Computed values

Within PET-OMat-S (machine-learned potential), ordered Sc0.25Ga0.25Al0.5N (Pm, #6) is found to have a ΔE_f of -1.23 eV atom⁻¹.

Within PBEsol, NiPt5Fe2 (I4/mmm) is found to have a volume of 13.8 Å³/atom.